Computed values

[LAK on r2SCAN geometries] amorphous phase of InGaZnO4 (3 K/ps quench), O atom (bonded to 2 In and 1 Zn; 3.41 Å from the defect) at an O vacancy (charge 0; the missing O was bonded to 2 Ga and 2 Zn; nearest metals Ga at 1.5 Å, Zn at 1.8 Å, Zn at 1.9 Å, Ga at 2.4 Å and Zn at 3.5 Å) (remark: such values missed their lab check; a learned potential made the glass): C_Q (e²qQ/h) of ¹⁷O = 4.43 MHz